1. AlBaMgSn2 (No. 119): SevenNet-0 (machine-learned potential) lowest optical phonon at the zone centre (negative if imaginary) 38.73 cm⁻¹
2. HgMn2SeTe2 (No. 8): MACE-MPA-0 (machine-learned potential) (remark: not the ground state) lowest optical phonon at the zone centre (negative if imaginary) 35.09 cm⁻¹
3. In2N5Sc2Y (No. 139): SevenNet-0 (machine-learned potential) lowest optical phonon at the zone centre (negative if imaginary) 86.29 cm⁻¹
4. K2AlGaTe4 (I-42m): r²SCAN+D3(BJ)-ATM lowest optical phonon at the zone centre (negative if imaginary) 62.09 cm⁻¹, mean electronic relative permittivity 6.196, long-wavelength refractive index (mean over directions) 2.489